At the ωB97M-V without VV10//ωB97X-D3(BJ) level, gaseous ZnCl(OPh) (name: chloro(phenoxo)zinc) shows a permanent dipole moment (PDM) of 0.47 D.
At the r²SCAN+rVV10//rev-vdW-DF2 level, the reaction SiCl2F2* → SiCl2F* + F* on Ru/Si-terminated CsCl-type RuSi(110) (remark: the same calculation in rev-vdW-DF2 missed its lab check; DFT didn't follow the whole path) shows an intrinsic activation energy of the surface step, from the adsorbed reactant of 0.96 eV and a saddle-point energy with respect to the gaseous reactant of 0.54 eV.
According to LAK on r²SCAN geometries, an In atom (bonded to 5 O; 3.50 Å from the defect) at an O vacancy (charge 0; the missing O was bonded to 4 Ga; nearest metals Ga at 1.3 Å, Ga at 1.6 Å, Ga at 2.3 Å, Ga at 2.3 Å and Ga at 3.4 Å) in amorphous In-Ga oxide (In:Ga = 1:5) (remark: such values missed their lab check, which had only other elements; a learned potential made the glass) has a quadrupole coupling constant C_Q of ¹¹⁵In of 314 MHz.
According to HISS, the fluorine-on-oxygen substitutional defect in Ga2O3 (amorphous) (at an O site originally bonded to Ga at 1.86 Å, Ga at 1.94 Å, Ga at 2.05 Å, Ga at 2.08 Å) (remark: a learned potential made the glass; not checked against measurements; one site in one model; a lower form of another sort isn't counted) has an energy of the oxygen vacancy filling reaction with half a molecule of F2 (defect charge 0 unfilled and +1 filled, Fermi level at the conduction band minimum, negative if favoured) of -3.27 eV and an energy of the oxygen vacancy filling reaction with half a molecule of F2 (defect charge +2 unfilled and +1 filled, Fermi level at the conduction band minimum, negative if favoured) of -4.89 eV.
At the rev-vdW-DF2 level, amidinate ligand loss Al(Me-amd)(CH3)* → Al(CH3)* + Me-amd* on mixed Al/Rh-terminated RhAl(110) (Me-amd: N,N'-dimethylacetamidinate) (remark: this method puts whole depositions too far uphill) shows a reaction energy with each species adsorbed separately of 0.13 eV.
At the PBE0-D3(BJ) level, gaseous [La(SiH3)3]2 (remark: a species has a lower, rearranged form) shows a dipole moment of the molecule, μ of 0.10 D, a HOMO eigenvalue of -5.64 eV, a calculated HOMO-LUMO separation of 3.52 eV, a zero point energy of 375.2 kJ mol⁻¹, a standard entropy S° at 298 K of 618 J/(mol K) and a harmonic vibrational frequency of the most intense IR band of 904 cm⁻¹.
According to ωB97M-V/SMD//B3LYP-D4, the aqueous cleavage of the Si-O bond of SiF-O at a corner of the cage Si4O6, whose other corners bear H (a cluster model of SiO2) by HF2⁻ (3 further explicit waters, etchant at 1 mol/L, associative path) (remark: this method missed its lab check; in ωB97M-V/SMD it lies below a neighboring minimum, so is no barrier from that side) has a Gibbs energy of the third activated complex (breaking of the Si-O bond and transfer of H) minus that of the separated reactants at 25 °C of -42.7 kJ mol⁻¹.
According to transition-state theory on r²SCAN+rVV10, the reaction O-H* + RuCpEt(CO)2 → O-RuEt(CO)2* + CpH (RuCpEt(CO)2 = dicarbonyl(cyclopentadienyl)(ethyl)ruthenium) on amorphous SiO2 with 4.1 OH per nm² (1.45 nm² cell, gas at 10 Pa) (remark: this method missed its lab check on sticking probabilities; one patch of a glass that a learned potential made; the adsorbed and transition states count from slightly different forms of the surface; the reference surface relaxed to a lower form; the slab has a lower form; with estimated vibrations) has a log10 of the site-normalized net reaction rate in s⁻¹ at 150 °C, with competing channels neglected of -11.0, a log10 of the site-normalized net reaction rate in s⁻¹ at 250 °C, with competing channels neglected of -8.7, a log10 of the site-normalized net reaction rate in s⁻¹ at 350 °C, with competing channels neglected of -7.0 and a log10 of the site-normalized net reaction rate in s⁻¹ at 450 °C, with competing channels neglected of -5.9.
At the a collision-limit estimate on CCSD(T)//PBE0-D3(BJ) level, the gas-phase reaction TiCl3I → TiCl3 + I (remark: not checked against measurements) shows a log10 k_∞ (s⁻¹), upper bound, 200 °C of -9.3, a log10 k_∞ (s⁻¹), upper bound, 300 °C of -4.8 and a log10 k_∞ (s⁻¹), upper bound, 400 °C of -1.6.
According to r²SCAN, a Ga atom (bonded to 4 O; 2.78 Å from the defect) at interstitial H (charge -1; as a hydroxyl; nearest metals Ga at 2.5 Å, Ga at 2.5 Å, Ga at 2.8 Å, Ga at 2.9 Å and In at 3.0 Å) in amorphous InGaZnO4 (remark: not checked against measurements; a learned potential made the glass; metals trap two of the electrons, and in HSE06 such forms are almost never as stable as charge +1; includes a lasting rearrangement of the glass; without the cell's charged background, about 0.2 eV higher per unit of positive charge; with the core hole its sign may differ) has a Ga 1s XPS binding energy shift (initial-state approximation) referenced to the mean of all Ga sites in the defect-free film of -0.44 eV and an initial-state chemical shift of the Ga 1s XPS binding energy from the same atom's defect-free value of -0.26 eV.
According to r²SCAN+rVV10, the 180° domain wall on (10-10) in wurtzite ZnSe (the zigzag inversion boundary IDB*) (remark: not checked against measurements) has a domain wall energy of 149.4 mJ/m², an energy barrier for domain-wall motion by one step, per unit area of 237.4 mJ/m², a zero-barrier field for rigid domain-wall motion at 0 K of 27 MV/cm and a ΔP across the domain wall of 116.6 μC cm⁻².
According to rev-vdW-DF2//r²SCAN+rVV10, the etch step (*Ge)2(*GeCl)SiCl → the surface without it + SiCl2(g) (SiCl2 leaving, with its neighbour's Cl) on Cl-terminated Si0.5Ge0.5(100)-(2×1) with one Cl per dimer atom (at the Si that starts bonded to Cl at 2.04, Ge at 2.38, Ge at 2.39 and Ge at 2.46 Å, whose 2.39 Å bond breaks, whose 2.38 Å bond breaks, whose 2.46 Å bond breaks, 1.22 nm² cell) (remark: r2SCAN+rVV10 missed its lab check on barriers; for the first to leave a perfect terrace; one random arrangement of the alloy) has a max(E_later − E_earlier) over all pairs of states on the reaction pathway, desorption included of 3.37 eV.
At the PBE0-D3(BJ)//ωB97X-D3(BJ) level, the gas-phase dissociative electron attachment e⁻ + SiH2(NHtBu) → SiH2 + NHtBu⁻ (remark: not checked against measurements) shows a thermochemical threshold at 0 K of 2.73 eV.
According to r²SCAN+rVV10, an O atom (bonded to C and Ti; accepting 2 H bonds from O; one of 4 alike) of intact adsorbed Ti(OiPr)4 on α-Al2O3 (0001) (hydroxylated, bridging OH: 15.3 nm⁻²) (coverage 0.73 per nm²) has a length of the O–C bond of 1.43 Å, a length of the O–Ti bond of 1.85 Å, a closest H···acceptor contact distance in hydrogen bonds received from O–H groups of 2.10 Å and a height along the surface normal, measured from the adsorbate-free slab's topmost heavy atom of 2.4 Å.
At the r²SCAN level, the F_O substitutional defect in the TaC(001)/m-HfO2(001)/TaC(001) heterostructure (8.9 Å from the electrode's outer plane at interface 1, in the monoclinic HfO2, at a site bonded to 3 Hf, 7.5×10¹³ per cm²) (remark: one site in one model) shows a charge state adopted at the electrode's Fermi energy of 1 e, a number of electrons transferred from the defect to the electrode (Bader) of 0.33, a fluorine Bader charge of -0.81 e and a nearest-neighbour distance of the F atom (F–Hf) of 2.16 Å.
At the transition-state theory on optB88-vdW//r²SCAN+rVV10 level, the reaction [C2H4S]H* + RuO4 → [C2H4S]ORuO2(OH)* at a full inhibitor layer of ethanethiol (bound by EtSH → C2H5S* + ½ H2; 6.1 per nm²) on bare Cu(111) (1.48 nm² cell, gas at 10 Pa) (remark: not checked against measurements; each molecule is taken to wait as the bound ion; with estimated vibrations) shows a log10 of the reaction probability at 250 °C of -6.0.